Computed values

- CrTi2Te4 [C2/m], (110) surface, 7.2 Å film: r²SCAN (remark: doubtful: it includes the strain energy of another functional's geometry) surface energy 0.45 J/m2
- MoW3S4Se4 [Pm]: HSE06+D3 volume 19.1 Å3/atom
- SrCu2O2 [I41/amd], rhodium on the copper site (Rh_{Cu}), 1 in 12: WC (remark: doubtful: the moment doesn't fit the electron count, so bands are partly filled on this k-mesh) total spin magnetic moment of the cell 1.34 Bohr magnetons, maximum spin magnetic moment on a single atom 0.703 Bohr magnetons
- Mg2NiSO3 [Amm2]: TPSS (remark: doubtful: it includes the strain energy of another functional's geometry) E_form -1.73 eV atom⁻¹
- La3CePt16In4 [P-43m]: r²SCAN density of electronic states g(E) within roughly 0.4 eV on either side of the Fermi level 0.723 states/eV per atom, mixing energy relative to CePt4In and LaPt4In in the F-43m structure 1.824 meV/atom
- ScAgV2O7 [C2]: MS0 calculated widest DOS gap near the Fermi level EF 2.284 eV, calculated E_gap (HOMO-LUMO) 2.284 eV
- AuCuAl [Ama2], palladium on the gold site (Pd_{Au}), 1 in 12: r²SCAN density of electronic states g(E) within roughly 0.4 eV on either side of the Fermi level 0.255 states/eV per atom
- TiCu2 [Cmcm], (100) facet, 15.7 Å film: r2SCAN+D3(BJ)-ATM E_vac − EF 4.88 eV
- CsYbI3 [Pnma], (001) facet, 4.2 Å film: HSE (remark: 4f levels left out) IP 6.38 eV
- Pt3Cu4 [C2/m], (100) facet, 10.4 Å film: GGA-PBEsol density of electronic states g(E) within roughly 0.2 eV on either side of the Fermi level 0.649 states/eV per atom
- SrCo2Ga2, (100)-oriented slab, about 10 Å thick, with Al for the outermost Ga: PBEsol+DMFT largest screened d-shell local moment in the paramagnetic phase 0.939 Bohr magnetons, largest instantaneous d-shell magnetic moment 1.538 Bohr magnetons, mass enhancement factor 2.164
- TaWMo2 [Immm], (010) facet, 6.7 Å film: r2SCAN+SOC E_vac − EF 4.78 eV
- Zn2SiGeP4 [I-4], neutral phosphorus-on-zinc antisite defect (P_{Zn}) (site 1 of 2), 40-atom cell, from the pure elements: DFT-LDA (remark: doubtful: it includes the strain energy of another functional's geometry) E_f 3.15 eV
- Ru2IrCuAl2 [P4/mmm]: BEEF-vdW E_form -0.39 eV atom⁻¹
- Zr10Ga3Bi3 [P-62m], neutral Ga vacancy, 32-atom cell: HSE density of electronic states g(E) within roughly 0.4 eV on either side of the Fermi level 0.547 states/eV per atom
- Mg4AlSn [P4/mmm], neutral hydrogen interstitial (H_{i}), 24-atom cell: r²SCAN max. displacement of host atoms 0.145 Å
- Ta2MoSe4Te2 [P3m1], antimony on the tellurium site (Sb_{Te}) (site 2 of 2), 1 in 8: PET-OMat-S (machine-learned potential) (remark: doubtful: it includes the strain energy of another functional's geometry) energy of substitution 0.99 eV
- RbIn4I5, (100)-oriented slab, about 11 Å thick ({310} on the underlying cubic axes), with Tl for the outermost In: HSE calculated minimum direct band gap 2.513 eV
- Gd3Cu3Sb4 [I-43d], Si substituting for Sb, 1 in 16: HSE total spin magnetic moment of the cell 83 Bohr magnetons, maximum spin magnetic moment on a single atom 6.894 Bohr magnetons
- Zr5AlSb3 [P63/mcm], neutral aluminum vacancy (V_{Al}), 36-atom cell, from the pure elements: r2SCAN-L (remark: doubtful: it includes the strain energy of another functional's geometry) E_f 1.24 eV
- Cu4Cd2TiSnSe4Te4 [Amm2]: r²SCAN average electron effective mass 0.12 m_0
- Mg3Ni2In2 [R-3m], (0001) facet, 13.9 Å film: GGA-PBEsol density of electronic states g(E) within roughly 0.2 eV on either side of the Fermi level 0.395 states/eV per atom
- MgTiFe4 [F-43m], Zn substituting for Mg, 1 in 4: r²SCAN (remark: doubtful) lattice parameter a 6.857 Å, doped-site bond distance d_avg, averaged over the 16 nearest neighbours 2.858 Å, lattice volume change on a per-atom basis -1.363 %
- Hf2Mn3Fe [R-3m], magnesium on the manganese site (Mg_{Mn}), 1 in 12: MACE-MPA-0 (machine-learned potential) energy of substitution 1.95 eV